Computed values

With r2SCAN, we obtain for CaAl2O4-II an elastic constant C11 of 119 GPa, an elastic constant C12 of 45.6 GPa, an elastic constant C13 of 65.1 GPa, an elastic constant C22 of 172 GPa, an elastic constant C23 of 61.4 GPa and an elastic constant C33 of 202 GPa. Calculations on Lu2TlC [P63/mmc] with r2SCAN yield an interband contribution to ε_2 at 3 eV of 7.6 and an interband contribution to ε_2 at 5 eV of 7.4. Calculations on Sr3Ca12Mg [P4/mmm] with r2SCAN yield a partial DOS of Sr 4d states at E_F per eV and Sr atom of 1.30 and a partial DOS of Ca 3d states at E_F per eV and Ca atom of 0.85. With r2SCAN+rVV10, we obtain for C6H18N2O6S2Zn [C2/c] an electric field gradient V_zz at N of 2.62 ×10²¹ V/m², a quadrupole asymmetry parameter for nitrogen of 0.21, an unsigned quadrupole coupling constant (QCC) of N of 1.29 MHz, a maximum nitrogen nuclear quadrupole resonance (NQR) frequency of 1.04 MHz, an electric field gradient V_zz at Zn of -2.67 ×10²¹ V/m² and a quadrupole asymmetry parameter for zinc of 0.04. Calculations on Nb4Ir5Sb5 [I-4] with r2SCAN yield a hole effective mass in the ab plane of 1.3 mₑ and a c-axis hole effective mass of 0.66 mₑ. With r2SCAN+rVV10, we obtain for Hg2SnSiAs4 [I-4] a 400–700 nm absorption cross section per volume of a sphere in water in the small-particle limit of 10 μm²/μm³ and a 700–1350 nm absorption cross section per volume of a sphere in water in the small-particle limit of 2.1 μm²/μm³. With r2SCAN, we obtain for Ca2Ag2Sn [C2/c] an electric field gradient V_zz at Ca of 0.67 ×10²¹ V/m², a quadrupole asymmetry parameter for calcium of 0.97, an unsigned quadrupole coupling constant (QCC) of Ca of 0.666 MHz, a maximum calcium nuclear quadrupole resonance (NQR) frequency of 0.128 MHz, an electric field gradient V_zz at Ag of 16.2 ×10²¹ V/m² and a quadrupole asymmetry parameter for silver of 0.16. Calculations on SrCu9Ga4 [I4/mcm] with r2SCAN yield a 400–700 nm absorption cross section per volume of a sphere in water in the small-particle limit of 20 μm²/μm³ and a 700–1350 nm absorption cross section per volume of a sphere in water in the small-particle limit of 4.0 μm²/μm³. With r2SCAN, we obtain for Ca2LaGaN [P4/mmm] a Ga 4p PDOS per atom integrated over occupied states of 2.9, a gallium 4p band centre (filled states only, Fermi level at zero) of -0.61 eV, a N 2p PDOS per atom integrated over occupied states of 4.5 and a nitrogen 2p band centre (filled states only, Fermi level at zero) of -2.17 eV. Calculations on Ti3Ir2Pd [P4/mmm] with r2SCAN yield a bulk elastic modulus of 206 GPa. Calculations on AcPuO5H [C2/c] with r2SCAN yield a distance between the nearest oxygen and hydrogen atoms of 1.21 Å, a distance between the nearest plutonium and oxygen atoms of 1.94 Å and a distance between the nearest actinium and oxygen atoms of 2.44 Å. Calculations on La2AuZn3Ge4 [P-4m2] with r2SCAN yield a density of electronic states at ε_F of 0.19 per eV per atom.